DFT results

formula & space group & case & functional & remark & result \\
\hline
an extra Y atom in hydrogenated amorphous silicon, with 10% H & - & charge +1, Fermi level at mid-gap, mean over cells' lowest sites & r2SCAN meta-GGA & not checked against measurements; a learned potential made the glass; the glass settled further in some cells & E$_{sol}$ vs. bulk Y -1.32 eV; solution energy relative to a free Y atom -5.44 eV \\
the reaction Ir(MeCp)(chd)* + O* → Ir(cyclo[CH2CHCHCHCHCH])(MeCp)* + OH* on Ir(211) precovered with 7.7 O per nm² & - & 1.82 nm² cell, chd: 1,3-cyclohexadiene & harmonic transition-state theory on RPBE//rev-vdW-DF2 & an adsorbate's ring lies on the surface, and has nearly left its metal; an adsorbed state may be short-lived; the barrier may be far too high, as the path may not begin at the reactant's lowest pose; may be too fast, as any rise to the separated fragments isn't counted & 200 °C forward rate constant per site at unit coverages, log10(k/s⁻¹) -11.9; 300 °C forward rate constant per site at unit coverages, log10(k/s⁻¹) -7.8; 400 °C forward rate constant per site at unit coverages, log10(k/s⁻¹) -5.0 \\
TiB$_{2}$ (titanium diboride) & P6/mmm, No. 191 & AlB$_{2}$ prototype, fully relaxed shear in the (0001)[2-1-10] slip system & DFT (PBEsol) & not checked against measurements & critical engineering shear strain at the stress peak 28 % \\
(101) facet of SiO$_{2}$ in the α-cristobalite phase capped with 4.9 F per nm² & - & N atom (in C9H17N2Zr; bonded to 2 C and Zr; one of 2 alike) of reacted ZrCp(NMe2)3 (split into C9H17FN2Zr (with F from the slab, with no bond to the surface) and C2H6N (on Si)), surface coverage 0.61 nm⁻² & PBEsol ΔSCF on r²SCAN+rVV10 geometries & its lab check passed, but had no case like this; other products may be lower & binding energy E$_{b}$ of the nitrogen 1s level with respect to the vacuum level of the surface without adsorbates (calibrated to one measured line) 403.47 eV \\
reaction Cu(hfac)(vtms)* + H* → Cu(vtms)* + Hhfac* on Al/Cu-terminated η2-CuAl(001) (axes b < c < a) & - & Hhfac: hexafluoroacetylacetone (enol), hfac: hexafluoroacetylacetonate, vtms: vinyltrimethylsilane, SiC5H12 & rev-vdW-DF2 & the saddle is only one stage's, and another may be higher; DFT didn't follow the whole path & copper-oxygen distance in the activated complex (bond being broken) 2.11 angstrom; O-H bond length in the transition state (forming bond) 1.36 angstrom; rigid-slab imaginary frequency at the first-order saddle point, given as a positive number 1148 cm^-1; net adsorbate charge at the transition state from Bader analysis -2.06 e; zero-point vibrational energy correction to the forward reaction barrier -0.06 eV \\
shorted parallel-plate capacitor made of (0001)-oriented WZ Al$_{0.67}$Sc$_{0.33}$N and (111)-oriented, titanium-terminated TiN electrodes & - & 8 cation planes thick, ordered alloy with zigzag chains of the rarer cation, rock-salt TiN strained to fit the film, abrupt single-domain model, with Pt in place of the metal of the electrode's first plane at its top interface, polarized toward the top interface, planes counted from the interface that the polarization points away from & r²SCAN+rVV10 & not checked against measurements; the electrode is strained by up to 5.6%; an electrode reconstructed & out-of-plane polar cation–anion displacement in cation layer 7 0.58 angstrom; out-of-plane polar cation–anion displacement in cation layer 8 0.56 angstrom \\
the reaction Co(CH3CH(CH3)NC(CH2)NCH(CH3)CH3)(iPr-amd)* → Co(iPr-amd)* + CH3CH(CH3)NC(CH2)NCH(CH3)CH3* on Co/Si-terminated CoSi2(110) & - & iPr-amd: N,N'-diisopropylacetamidinate & optB88-vdW//rev-vdW-DF2 & the same calculation in rev-vdW-DF2 missed its lab check; no saddle was found on the path & ΔE$_{max}$ of the proposed path vs. adsorbed reactant 0.19 eV \\
interstitially incorporated La in amorphous Si$_{4}$O$_{5}$N$_{2}$ & - & for q = +3, averaged over cells with only the lowest-energy site of each counted & r2SCAN meta-GGA & this method missed its lab check; a learned potential made the glass & d$_{NN}$ of La 2.36 angstrom \\
alpha-gallium(III) nitride & - & pair made of F substituting for N and Fe substituting for Ga, charge +1, spin 2, about Cs symmetry, nucleus: Fe with 3 N at 1.94 to 1.95 Å, part of the defect and with the most spin & HSE06 hybrid DFT & transition-metal guests' couplings missed their lab check; the orbital term is left out, and may be large & isotropic hyperfine constant a of iron-57 -16.8 MHz; ⁵⁷Fe dipolar hyperfine parameter A$_{dip}$ (A∥ = A$_{iso}$ + 2A_dip) -5.11 MHz \\
bare α-Al2O3(0001) & - & O atom (bonded to C, and to Al of the surface) of intact adsorbed HCHO, coverage 0.73 per nm² & HSE06 ΔSCF on r²SCAN+rVV10 geometries & - & binding energy E$_{b}$ of the oxygen 1s level with respect to the vacuum level of the surface without adsorbates (calibrated to one measured line) 536.12 eV; O 1s chemical shift referenced to the substrate's own O 1s line 0.88 eV \\
amorphous multicomponent oxide with In, Ga and Zn cations in a mole ratio of 1:2:1 & - & Ga atom (bonded to 4 O at 1.82 to 1.86 Å), quenched sample no. 7, free of defects & r2SCAN meta-GGA & such values missed their lab check; a learned potential made the glass & ⁷¹Ga quadrupole coupling C_Q (eQV_zz/h) 11.9 MHz; EFG asymmetry parameter η 0.42 \\
CH$_{3}$CHOH(ad) on a Ru(0001) slab preloaded with 2.5 acac ligands per nm² & - & 1.59 nm² cell, acac: acetylacetonate & RPBE//rev-vdW-DF2 & the same calculation in rev-vdW-DF2 missed its lab check on clean surfaces & ΔE$_{f}$ (vs. CH$_{4}$(g), H$_{2}$O(g), H$_{2}$(g)) 2.82 eV \\